DFT results

substitutional S on the Ni site at the Σ3 (112)[1-10] symmetric tilt grain boundary of CsCl-type NiAl, substituting on the most open Ni site, one solute atom per 0.80 nm² by r²SCAN (remark: not checked against measurements) → E_seg relative to a substitutional site in bulk NiAl (negative if bound) -0.35 eV